Simulation summary

RPBE on rescaled r2SCAN geometries predicts that mode I cleavage on (110) in TiSi2 [Fddd, orthorhombic] (C54 structure, axes b < a < c, cut between atomic planes 0.72 Å apart, with Si outermost on both sides) (remark: not checked against measurements; may be of another magnetic state) has a relaxed cleavage energy (sum over both faces, 1×1 cell) of 3.36 J/m², an unrelaxed work of separation (both surfaces combined) of 4.31 J/m² and a rigid-block cohesive strength estimated at the separation of maximum traction in r2SCAN of 28.1 GPa.
r2SCAN+rVV10 on r2SCAN geometries gives mode I cleavage on (100) in Al [Fm-3m, cubic] (cut between atomic planes 1.99 Å apart) (remark: not checked against measurements) a relaxed cleavage energy (sum over both faces, 1×1 cell) of 2.48 J/m², an unrelaxed work of separation (both surfaces combined) of 2.48 J/m² and a rigid-block cohesive strength estimated at the separation of maximum traction in r2SCAN of 16.3 GPa.